Formula	Space group	Functional	Magnetisation [T]	Spin polarisation at Fermi level [%]
RbIr(PO₄)₂	#148	r2SCAN meta-GGA	0.13	-100
Fe5Pt6Ge	Immm	r2SCAN meta-GGA	1.22	-58
Sc₅MgBi₃	#193	r2SCAN meta-GGA	0.23	-13
Y6VO12	R-3	r2SCAN meta-GGA	0.047	-100